Relaxed structures from a DFT study of interstitial O near the interface of amorphous HfO2 on amorphous InGa3Zn2O8

They can include metastable forms and reference structures, such as a clean host or a free molecule. Learned potentials proposed many of the starting structures, and made any amorphous part.

A periodic cell (Ga60Hf80In20O321Zn40, charge -2), relaxed in HSE06:
521
Lattice="11 11 0 -11 11 0 0 0 25.96" pbc="T T T"
O -4.776 8.486 0.043
O 6.292 8.495 0.009
Ga 0.811 4.893 0.118
Ga 0.943 15.872 0.164
O 0.656 1.35 0.383
O 0.599 12.324 0.369
Ga 1.801 9.421 0.531
Ga -9.239 9.339 0.567
O 4.347 11.058 0.634
O 4.506 6.053 0.664
O -6.744 10.937 0.706
O 4.496 16.765 0.739
O 0.528 18.993 0.791
O -0.733 5.895 0.897
O 0.419 8.198 0.863
O -7.606 8.437 0.945
O 3.44 8.572 0.862
O -6.862 14.578 0.938
O -0.746 16.819 0.947
Zn 4.734 12.955 0.981
In -1.33 13.473 0.967
In -1.233 2.456 1.104
O 7.699 10.088 1.272
Zn -6.334 12.771 1.266
O -3.256 9.921 1.373
O 1.809 5.548 1.579
O -3.854 16.681 1.577
O -3.826 5.882 1.713
Zn 6.976 7.759 1.686
Zn -3.648 11.798 1.701
Zn 7.263 11.934 1.692
O 1.818 16.499 1.686
Zn -3.931 7.978 1.789
In -1.171 9.793 1.828
In 9.698 9.816 1.843
Ga 4.514 9.801 2.046
O -10.052 10.318 1.956
O 1.079 10.401 1.966
Zn -5.366 15.417 1.981
Ga -6.557 9.718 2.139
Ga 1.357 12.312 2.121
O -4.623 13.422 2.135
O 6.18 13.672 2.136
Zn 5.661 15.634 2.058
Ga 0.512 6.786 2.23
Ga -9.665 12.236 2.19
O 3.129 13.02 2.183
Ga 0.462 17.729 2.253
O -2.105 18.77 2.268
O 0.573 2.995 2.363
In 3.472 6.795 2.365
O -1.976 7.743 2.38
O -1.571 11.865 2.42
O 0.605 14.039 2.386
O -2.136 3.759 2.493
Zn 2.806 3.785 2.486
Ga -2.094 5.64 2.542
O 9.339 11.892 2.487
O -7.944 12.777 2.49
Ga -2.158 16.561 2.454
In 3.414 17.76 2.48
O -2.027 14.686 2.584
Zn 2.573 14.822 2.736
O 5.225 8.09 2.829
O -5.806 8.016 2.873
O 5.77 11.086 2.982
O 1.736 7.856 3.105
O -5.327 10.944 3.053
O 1.635 18.795 3.173
O 4.309 5.011 3.363
O 4.182 15.899 3.389
O -0.367 5.761 3.51
O 3.385 10.158 3.48
O -0.488 16.798 3.548
O -7.73 9.981 3.551
Zn -3.42 13.831 3.626
Zn 7.52 13.96 3.576
Ga 1.564 9.658 3.716
Zn 4.038 12.018 3.692
Ga 0.066 15.055 3.845
Ga 1.409 20.589 3.753
Ga 0.273 4.057 3.854
Zn -7.05 11.793 3.911
O -0.727 9.634 3.983
O -0.798 20.591 3.967
O -9.91 11.65 4.141
O 1.176 11.748 4.097
O -2.921 17.024 4.205
O -2.774 6.022 4.333
In -2.034 18.906 4.444
O 2.005 4.23 4.455
In -1.969 7.958 4.503
Ga -4.265 10.6 4.471
Ga 6.711 10.628 4.462
In -0.915 11.775 4.471
In 10.033 11.786 4.513
O 1.811 15.288 4.587
Ga -5.598 7.846 4.719
Ga 5.387 7.85 4.683
O -3.929 8.835 4.699
O 7.038 8.868 4.717
O 3.469 6.94 4.883
O -2.979 11.913 4.932
O 3.444 17.887 4.906
O -0.701 2.969 5.009
O 8.001 11.917 4.972
O -0.783 13.937 5.037
Ga 3.501 5.085 5.087
O -4.417 14.521 5.089
O 6.63 14.553 5.12
Ga 3.388 16.039 5.169
O 3.672 12.985 5.265
O -7.327 12.783 5.472
Ga -3.833 16.169 5.51
Ga -3.779 5.191 5.571
O 1.603 9.293 5.574
O 1.519 20.244 5.614
O -5.112 6.417 5.73
O 5.877 6.434 5.719
O -5.108 11.174 6.005
O 5.829 11.233 5.972
In 1.897 12.261 6.01
Ga 2.749 8.029 6.143
In -9.178 12.163 6.074
Ga 2.727 19.024 6.138
Zn -5.97 13.891 6.175
Zn 5.059 13.915 6.159
O -6.454 8.675 6.35
O 4.553 8.686 6.368
O -1.34 18.861 6.417
O -1.282 7.902 6.462
O -0.253 0.292 6.588
O -0.216 11.319 6.564
Zn 0 9.328 6.664
Zn -0.07 20.282 6.709
Ga -0.568 3.405 6.777
O 4.061 4.536 6.801
Ga -3.563 12.084 6.751
Ga 7.397 12.082 6.76
Ga -0.563 14.384 6.793
O 4.041 15.521 6.84
Ga -6.287 10.367 7.121
Ga 4.717 10.371 7.115
O -3.075 16.167 7.229
O 1 2.604 7.339
O -0.461 5.146 7.277
O -3.058 5.186 7.294
O 1.038 13.63 7.322
O -0.481 16.12 7.313
Zn -5.358 7.233 7.418
Zn 5.645 7.242 7.405
O -8.022 10.906 7.411
O 3.008 11.011 7.387
O -1.932 2.341 7.56
Ga -1.878 6.609 7.62
O -4.69 13.301 7.569
O -1.925 13.316 7.57
O 6.295 13.316 7.579
Ga -1.903 17.583 7.601
O 2.03 7.427 7.719
O 2.046 18.402 7.729
O -2.717 10.757 7.807
O 8.262 10.77 7.816
O -3.61 7.641 8.236
O 7.381 7.631 8.248
Ga -1.105 11.639 8.193
Ga 9.863 11.674 8.2
Zn 0.922 5.884 8.272
Zn 0.913 16.885 8.277
O -5.259 10.366 8.633
O 5.749 10.388 8.62
In -3.323 3.598 8.678
Ga 4.209 4.668 8.732
O 0.403 9.792 8.664
In -3.323 14.599 8.655
O 0.393 20.759 8.675
Ga 4.202 15.662 8.768
O -6.459 6.645 8.899
O 4.533 6.651 8.886
Ga -3.566 9.405 8.858
Ga 7.425 9.404 8.862
Ga -8.826 10.287 8.938
Ga 2.188 10.334 8.895
Zn 1.775 2.65 9.019
Zn 1.773 13.647 9.022
O -7.238 13.883 9.144
O -0.804 6.881 9.214
Zn -5.54 12.542 9.182
Zn 5.457 12.535 9.191
O 3.764 13.871 9.165
O -0.826 17.884 9.199
Ga 2.842 7.382 9.448
O -4.99 15.634 9.535
Ga 2.843 18.366 9.463
O 2.359 5.458 9.595
O -7.566 9.147 9.646
O 3.439 9.173 9.588
O 6.007 15.628 9.568
O 2.365 16.448 9.605
Ga -0.275 8.675 10.01
O -9.059 11.762 9.968
O 1.947 11.77 9.973
O -1.104 11.985 10.026
O 9.883 11.992 10.03
Ga -0.298 19.664 10.017
O -2.048 9.304 10.126
O 8.934 9.31 10.132
O -3.83 13.057 10.09
O 7.167 13.054 10.098
In -4.681 6.635 10.192
In 6.315 6.633 10.182
O -2.133 4.149 10.445
O -2.141 15.153 10.427
O -4.567 8.825 10.489
O 6.416 8.827 10.486
O 1.334 7.816 10.609
O 1.311 18.799 10.608
Ga -1.446 5.856 10.682
Ga -6.127 9.89 10.667
Ga 4.855 9.884 10.668
Ga -1.453 16.857 10.671
O 1.131 3.138 10.764
O -6.187 11.713 10.77
O 4.82 11.704 10.786
O 1.125 14.139 10.763
Ga -2.696 11.943 11.009
Ga 8.297 11.94 11.023
Zn -10.534 11.442 11.121
Zn 0.473 11.436 11.125
O -2.857 6.842 11.171
In -7.707 12.995 11.206
In 3.303 12.994 11.211
O -2.863 17.844 11.17
Ga 1.844 4.801 11.4
Ga 1.842 15.797 11.409
Zn -3.757 14.481 11.554
Zn 7.245 14.481 11.563
O 3.53 4.012 11.705
O -0.024 5.317 11.695
Ga -3.038 8.803 11.677
Ga 7.945 8.801 11.679
O 3.534 15.013 11.709
O -0.03 16.317 11.684
O -5.911 6.671 11.876
O 5.092 6.662 11.869
O 0.097 9.594 11.858
O 0.089 20.6 11.852
In -0.716 3.151 12.049
In -0.717 14.147 12.031
O -3.297 10.687 12.202
O 7.688 10.685 12.212
O -6.435 9.399 12.395
O 4.527 9.365 12.384
Ga 4.724 5.051 12.538
Ga 1.143 8.027 12.498
O -2.633 13.108 12.494
O 8.362 13.104 12.506
Ga 4.724 16.058 12.54
Ga 1.134 19.034 12.49
O -0.017 1.29 12.804
O 2.115 6.311 12.828
O -0.014 12.29 12.806
O 2.114 17.316 12.817
O -8.192 11.943 12.922
O 2.808 11.942 12.925
O -4.768 15.118 12.973
O 6.233 15.126 12.978
Zn -5.289 8.062 13.188
Zn 5.697 8.051 13.19
O 1.27 3.706 13.345
O 1.279 14.715 13.333
O -0.395 7.398 13.413
O -3.381 8.239 13.364
O 7.604 8.236 13.364
O -0.404 18.403 13.4
Zn -0.598 10.416 13.47
Zn 10.404 10.42 13.469
Zn -7.539 10.222 13.621
Zn 3.46 10.219 13.621
O -1.291 4.209 13.821
O -1.282 15.203 13.805
Hf 0.269 5.514 13.883
Hf 0.264 16.523 13.866
O 2.114 19.622 14.041
Hf 1.552 1.918 14.111
O 2.122 8.61 14.054
Hf -3.577 11.797 14.088
Hf 7.421 11.795 14.097
Hf 1.552 12.931 14.101
O 4.32 5.244 14.386
O 4.318 16.248 14.387
Zn -2.066 7.451 14.536
Zn -2.076 18.449 14.531
Hf 3.194 6.926 14.723
O -2.057 10.684 14.722
O 8.95 10.69 14.724
O -5.264 13.031 14.714
O 5.736 13.03 14.712
Hf 3.19 17.937 14.706
O -6.066 7.938 14.963
O 4.939 7.932 14.976
Hf 5.77 15.025 15.048
O -10.426 10.846 15.051
O 0.564 10.821 15.057
Hf -5.227 15.023 15.053
O -4.861 10.615 15.257
O 6.143 10.613 15.278
O -2.525 13.127 15.332
O 8.464 13.134 15.341
O 1.677 5.684 15.38
O 1.677 16.688 15.358
O -7.684 10.569 15.523
O 3.334 10.566 15.52
O -7.989 13.418 15.498
O 3.019 13.425 15.488
O -3.641 5.051 15.606
O -0.901 5.941 15.626
O -3.628 16.041 15.593
O -0.903 16.945 15.606
O 0.362 2.253 15.74
O 0.373 13.234 15.739
Hf -1.829 4.074 15.83
Hf -1.818 15.066 15.81
Hf -1.048 11.853 16.105
Hf 9.951 11.867 16.105
Hf -6.392 11.987 16.109
Hf 4.606 11.993 16.107
O -3.024 7.894 16.157
Hf -9.416 9.48 16.166
Hf 1.595 9.467 16.161
O -3.028 18.912 16.151
Hf -4.822 8.857 16.428
Hf 6.172 8.85 16.447
O 2.738 7.689 16.613
O 2.718 18.698 16.591
O 0.017 8.118 16.714
O 0.01 19.12 16.693
O -5.571 14.966 17.038
O 5.425 14.951 17.033
Hf 1.833 3.008 17.149
O -0.026 4.134 17.088
Hf 0.696 6.211 17.102
Hf 1.839 14.015 17.138
O -0.009 15.141 17.059
Hf 0.7 17.218 17.074
O -5.495 7.179 17.548
O -0.895 10.39 17.495
O 10.14 10.391 17.477
O 5.51 7.145 17.567
O -5.046 12.208 17.582
O 5.936 12.185 17.61
O -2.535 4.279 17.733
Hf -1.858 8.503 17.749
O -2.503 15.278 17.71
Hf -1.851 19.504 17.74
Hf -4.129 5.613 17.817
Hf -4.106 16.582 17.829
O -1.466 1.838 17.878
O -6.057 9.705 17.896
O -3.511 9.689 17.893
O 7.503 9.702 17.905
O -8.839 10.116 17.898
O 2.128 10.176 17.863
O -1.451 12.848 17.87
O -7.491 12.91 17.882
O 3.505 12.899 17.872
O 2.192 4.844 18.015
O 4.959 9.653 17.952
O 2.2 15.852 17.997
Hf -7.299 8.09 18.436
O 1.068 1.78 18.53
Hf 3.729 8.007 18.465
O 1.061 12.817 18.542
O -2.752 6.851 18.69
O -2.726 17.853 18.67
Hf -5.703 13.829 18.81
Hf 5.277 13.832 18.799
Hf -0.923 3.652 18.929
O -0.235 5.774 18.93
Hf -0.898 14.659 18.91
O -0.214 16.79 18.905
O 1.686 7.506 18.982
O 1.685 18.542 18.981
Hf 6.419 10.939 19.232
Hf -4.579 10.961 19.208
Hf -0.912 11.433 19.25
Hf 10.088 11.412 19.242
Hf -8.292 11.529 19.321
Hf 2.669 11.525 19.307
O -4.754 15.651 19.443
O 6.144 15.725 19.444
O -0.851 8.44 19.542
O -0.836 19.487 19.533
O 3.845 6.39 19.723
O -4.05 13.064 19.744
O 3.857 17.449 19.65
O 6.916 13.086 19.783
Hf 1.772 5.62 19.941
O -6.348 11.932 19.931
Hf 1.799 16.654 19.912
O 4.623 11.948 19.964
O -7.732 9.431 20.094
O 3.26 9.412 20.057
O -2.62 10.808 20.091
O 8.379 10.81 20.113
O -10.198 10.839 20.198
O 0.79 10.783 20.157
O 0.759 3.88 20.304
O -2.104 4.536 20.308
O 0.759 14.932 20.316
O -2.089 15.542 20.266
O -1.09 2.067 20.425
O -1.082 13.088 20.438
O 4.198 14.477 20.42
Hf -1.512 17.53 20.45
Hf -1.542 6.537 20.467
Hf 0.984 8.774 20.505
O -6.698 14.469 20.503
Hf 0.991 19.808 20.514
O -4.865 9.795 20.926
O 6.165 9.793 20.965
O 2.354 12.638 21.107
O -8.566 12.65 21.116
Hf 7.529 14.333 21.246
Hf -3.485 14.363 21.194
Hf 4.73 16.365 21.2
O 0.441 17.836 21.25
O 0.406 6.816 21.268
O -2.948 7.737 21.322
O -2.934 18.722 21.294
Hf 4.655 5.34 21.377
Hf 0.595 2.236 21.503
Hf 0.569 13.337 21.543
O 2.664 16.647 21.741
O 2.601 5.587 21.786
Hf 4.364 9.101 21.849
Hf 8.145 9.648 21.82
Hf -2.916 9.683 21.805
Hf -6.628 9.111 21.889
O -0.745 9.502 21.941
O -0.701 20.505 21.925
O -4.382 4.981 21.992
O -5.727 7.234 22.007
O 5.275 7.245 22.033
Hf 4.191 13.053 21.993
O -4.393 15.966 22.014
O 2.282 8.458 22.123
Hf -6.769 13.092 22.103
O 2.275 19.496 22.167
O -4.741 13.13 22.415
O -1.815 16.782 22.441
O -1.898 5.797 22.512
O 4.214 11.026 22.484
O 6.192 13.209 22.477
O -6.792 11.011 22.56
O -2.353 2.834 22.86
O -2.342 13.984 22.854
O 4.234 15.029 22.886
Hf -3.784 6.761 22.967
O -6.816 14.98 22.994
Hf -3.711 17.693 22.958
O 0.417 3.437 23.067
Hf 1.635 6.806 23.114
O 0.511 14.519 23.128
Hf 1.635 17.811 23.081
O 0.488 0.92 23.211
O 0.413 11.987 23.232
O 7.318 8.693 23.532
O -3.854 8.806 23.465
O -2.358 10.848 23.452
O 8.722 10.779 23.502
Hf -0.361 10.205 23.732
Hf -1.331 4.354 23.779
Hf -0.303 21.152 23.756
Hf -1.278 15.422 23.884
O 0.267 19.187 23.95
O 0.378 8.284 24.004
O -6.742 8.946 24.029
O 4.274 9.031 23.954
O 3.195 12.768 23.981
O -7.811 12.735 24.125
Hf -3.766 13.159 24.301
O 0.229 5.838 24.438
O 5.851 6.059 24.443
O 3.115 6.43 24.382
Hf 7.097 13.271 24.373
O 3.097 17.395 24.412
O -5.217 6.035 24.482
Hf 3.956 10.93 24.54
O 0.353 16.822 24.53
Hf -7.072 10.881 24.605
O 6.104 11.366 24.626
Hf 1.261 2.213 24.665
O -4.959 11.364 24.691
Hf 1.298 13.181 24.684
O -2.476 17.336 24.723
O -2.612 6.811 24.772
Hf 4.165 15.532 24.774
O -3.001 4.047 24.927
Hf 4.161 4.489 25.033
O -9.108 10.26 24.967
O 1.947 10.405 24.959
O -5.116 14.365 25.038
O 2.172 3.945 25.229
Hf -3.507 10.015 25.17
Hf 7.517 10.022 25.161
Hf 4.683 7.525 25.253
O -2.585 14.671 25.27
Hf -0.83 7.409 25.367
Hf -6.387 7.5 25.389
O -1.425 9.463 25.448
O 5.431 14.052 25.39
Hf -0.856 18.342 25.404
O -0.386 3.515 25.494
O -0.168 14.507 25.516
O 2.405 14.823 25.483
O -1.398 20.396 25.523
Zn -3.844 16.108 25.678
Zn -3.754 5.56 25.802
O -2.766 12.109 25.828
O 8.211 12.41 25.867
